With GGA-PBE, we obtain for Sc2AlIn2GaN6 (C2) (remark: doubtful: it includes the strain energy of another functional's geometry) an E_mix (ref. Sc2AlIn3N6 and Sc2AlGa3N6, both C2/m) of 16.52 meV/atom.